According to hybrid DFT (HSE06), the (1 1 0) face of stannite Cu2ZnSiTe4 (space group I-42m, No. 121) (terminated by Cu2Te2 over ZnSiTe2, from the bulk band edges) has an ionization potential of 5.6 eV.
According to r2SCAN with HSE06 band edges, H at an interstitial site (H_i) in gamma-B (in the growth regime where the defect forms most readily) has a formation energy with Fermi level at valence band top (charge +1) of 0.71 eV, a formation energy with Fermi level at valence band top (charge 0) of 2.88 eV and a formation energy with Fermi level at valence band top (charge -1) of 5.06 eV.